First-principles data

Formula	Method	Remark	Transition-state energy relative to the adsorbed reactant [eV]	TS energy vs. gas-phase reactant [eV]
AlH(CH3)F* → Al(CH3)F* + H* on Al/Ru-terminated RuAl(110)	r2SCAN+rVV10//rev-vdW-DF2	the same calculation in rev-vdW-DF2 missed its lab check; the slab's lower magnetic state isn't used	0.10	-3.03